Computed values

* Rh8Sn (001) surface in I4/mmm, #139, 5.8 Å film: HSEsol work function 5.0 eV
* Ti4AlSiN2 (11-20) surface in P-6m2, #187, 5.9 Å film: HSE12s work function 3.5 eV
* TiRh2Al3 (110) surface in P4/mmm, #123, 8.3 Å film: SOGGA work function 4.5 eV
* Ti4NbGe3 (101) surface in I4/mcm, #140, 11.3 Å film: r²SCAN work function 3.8 eV
* NbW4Mo in C2/m, (100) surface, 15.5 Å film: r²SCAN work function 4.3 eV
* Ti6In2O (111) surface in Fm-3m, #225, 4.8 Å film: r²SCAN work function 4.6 eV
* ordered Zr0.6Ti0.4N (010) surface in Immm, #71, 4.4 Å film: SOGGA work function 2.6 eV
* Nb3WMo2, thin film exposing the (001) face, about 14 Å thick ({110} on the underlying cubic axes), with Co for the outermost Mo: HSE06 work function 4.3 eV